Substitutional manganese on the copper site in Cu$_{3}$Ni intermetallic (#221) (Mn doping level: 4.17%) was studied in DFT-PBEsol, where its DOS within ~0.4 eV of E$_{F}$ equals 0.499 states/eV per atom, its spin polarisation of the electronic states near the Fermi level equals -4.73 %, its net spin magnetic moment per cell equals 4.432 μ_B and its maximum spin magnetic moment on a single atom equals 3.358 μ_B.

Within EAM (force field), Fe$_{3}$PtNi$_{2}$ intermetallic (#65) is found to have a mean atomic volume of 12 Å³/atom.

A manganese substitutional in niobium (Mn doping level: 3.12%) was studied in DFT (LDA), where its unit cell dimension a equals 3.232 Å, its average distance from the dopant site to its 8 nearest neighbors equals 2.712 Å and its relative change in mean atomic volume equals -1.238 %.

A neutral phosphorus-on-chlorine antisite (site 3 of 3) in Ca$_{6}$PBiCl$_{6}$ (#123) (relative to the pure elements, supercell of 28 atoms) was studied in PET-OMat-S (machine-learned potential), where its defect formation enthalpy ΔH$_{f}$ equals 4.5 eV.

A film with its surfaces parallel to the (110) planes of lanthanum aluminum germanide (t ≈ 8 Å, outermost Al atoms replaced with Sn) was studied in DFT (LDA), where its DOS within ~0.2 eV of E$_{F}$ equals 0.454 states/eV per atom.

Substitutional bismuth on the selenium site in a sheet of WSSe (Bi doping level: 25%) was studied in DFT-PBE (remark: doubtful: the moment doesn't fit the electron count, so bands are partly filled on this k-mesh), where its net spin magnetic moment per cell equals 0.750 μ_B and its maximum spin magnetic moment on a single atom equals 0.084 μ_B.

La substituting for Ba in trigonal BaSi2 (P-3m1) (1 in 9) was studied in DFT-PBE, where its DOS within ~0.4 eV of E$_{F}$ equals 0.354 states/eV per atom.

Within SCAN, a neutral C vacancy (site 2 of 3) in GeSi8C3 (Cm) (36-atom cell) is found to have a DOS within ~0.4 eV of E$_{F}$ of 0.159 states/eV per atom.

Within PBE+D3, a neutral fluorine interstitial defect in zinc telluride (cell size N$_{atoms}$ = 32) is found to have a theoretical width of the largest electronic gap close to E$_{F}$ of 1.115 eV and a theoretical highest occupied to lowest unoccupied eigenvalue gap of 0.000 eV. Measurements on undoped ZnTe (cubic, F-43m) find a band gap of 2.28 eV (300 K, direct).

Within r2SCAN+rVV10, a 2D slab of indium oxybromide (#59) (2L) is found to have an effective mass of electrons of 0.31 m_0.

Within DFT-r2SCAN, a (100)-oriented surface of GaAl$_{5}$ intermetallic (#12) (6.0 Å thin film) (remark: doubtful: it includes the strain energy of another functional's geometry) is found to have a specific surface energy of 1.1 J/m².

Within SevenNet-0 (machine-learned potential), ordered PbSe$_{0.75}$S$_{0.25}$ (#221) is found to have a highest Gamma-point phonon wavenumber of the calculated cell of 58.83 cm-1.

Mg$_{3}$ZnGe$_{4}$Te$_{12}$ (#6) was studied in PET-OMAD-S (machine-learned potential), where its highest Gamma-point phonon wavenumber of the calculated cell equals 250.4 cm-1.

Within MACE-MPA-0 (machine-learned potential), Pt2GeSi (P4mm) is found to have a VRH shear modulus G of 58.76 GPa, a Hill-averaged Young's modulus of 158.8 GPa, an elastic stiffness c11 of 231.9 GPa, an elastic stiffness c12 of 147.5 GPa, an elastic stiffness c13 of 125.4 GPa and an elastic stiffness c33 of 368.2 GPa.

Within SevenNet-0 (machine-learned potential), the tungsten chromium silicide WCrSi$_{4}$ (#65) is found to have a lowest ω$_{opt}$(Γ) (< 0 if imaginary) of 116.7 cm-1.

The (110) surface of YVSi2 (Pmc21) (9.2 Å film) was studied in DFT-PBEsol, where its workfunction equals 4.0 eV.

Within DFT-PBE, ordered Ga$_{0.6}$Al$_{0.4}$Sb (#119) is found to have a unit cell dimension a of 4.407 Å, a unit cell dimension c of 31.01 Å, a ρ of 4.809 g/cm³, a mean nearest-neighbour (NN) spacing of 2.694 Å and a minimum nearest-neighbour distance of 2.691 Å.

Within DFT-r2SCAN, a (010)-oriented surface of In$_{2}$AlP$_{2}$As (#8) (4.1 Å thin film) is found to have a theoretical band gap of 2.2 eV.

A (10$\bar{1}$0)-oriented surface of PtAu intermetallic (#166) (4.1 Å thin film) was studied in DFT-r2SCAN (remark: doubtful: it includes the strain energy of another functional's geometry), where its specific surface energy equals 1.4 J/m².

Within DFT (LDA), a (110)-oriented surface of AgCuZn$_{2}$ intermetallic (#123) (8.5 Å thin film) (remark: doubtful) is found to have a DOS within ~0.2 eV of E$_{F}$ of 0.332 states/eV per atom.

Within PET-OMat-S (machine-learned potential), the indium gallium aluminum arsenide InGaAlAs$_{3}$ (#44) is found to have a mean atomic volume of 26 Å³/atom.

Within DFT-PBEsol, a neutral aluminum monovacancy (site 3 of 3) in NbWAl$_{6}$ intermetallic (#65) (relative to the pure elements, supercell of 32 atoms) is found to have a defect formation enthalpy ΔH$_{f}$ of 0.7 eV.

The (11-20) surface of CuPt-ordered Ga2AsSb (R3m) (10.6 Å film) was studied in DFT-r2SCAN (remark: doubtful: it includes the strain energy of another functional's geometry), where its specific surface energy equals 0.6 J/m².

Within optB86b-vdW, substitutional silicon on the gallium site (site 2 of 2) in cadmium gallium selenide (#5) (biaxial ε$_{∥}$ = +1.5% on (110), 25% Si) is found to have a theoretical width of the largest electronic gap close to E$_{F}$ of 1.110 eV and a theoretical highest occupied to lowest unoccupied eigenvalue gap of 0.000 eV. Experiment gives undoped CdGa2Se4 (defect chalcopyrite, I-4) a band gap of 2.43 eV (298 K).